DD-PBE0 on HSE06 geometries predicts that a substitutional boron impurity at the aluminum site next to a vacant nitrogen site in aluminum nitride (charge 0, spin 1/2, about Cs symmetry, nucleus: N with 1 B at 1.62 Å and 3 Al at 1.91 to 1.94 Å, 1.62 Å from the atom with the most spin, mean of 2 alike) has a ¹⁴N isotropic hyperfine coupling constant of 9.12 MHz, a ¹⁴N dipolar HFCC A_dip (A∥ = A_iso + 2A_dip) of 1.69 MHz, a C_Q(¹⁴N) of 1.42 MHz and a spin density integrated over the atom's Voronoi cell of 0.035 electrons.